[PET-MAD corrected by r2SCAN, by classical dynamics] Y2LiCsO4 (space group No. 160), element: Li, temperature: 600, vacancies: 2: log₁₀ D_tr of Li (or upper bound) at 600 K for a vacancy fraction of 2% on its sublattice (classical MD, DFT-corrected potential) = -5.21 cm²/s, logarithm of the lithium ion conductivity (or its upper limit) at 600 K with 2% vacancies on the lithium sublattice = -0.69 log₁₀ of S/cm, Arrhenius barrier E_act for Li diffusion at a vacancy fraction of 2% on Li sites, by MD with a DFT-corrected force field = 0.24 eV
[PET-MAD corrected by r2SCAN, by classical dynamics] RbLiTl2O4 (space group R3m), element: Li, temperature: 600, vacancies: 2: log₁₀ D_tr of Li (or upper bound) at 600 K for a vacancy fraction of 2% on its sublattice (classical MD, DFT-corrected potential) = -5.33 cm²/s, logarithm of the lithium ion conductivity (or its upper limit) at 600 K with 2% vacancies on the lithium sublattice = -0.66 log₁₀ of S/cm, Arrhenius barrier E_act for Li diffusion at a vacancy fraction of 2% on Li sites, by MD with a DFT-corrected force field = 0.23 eV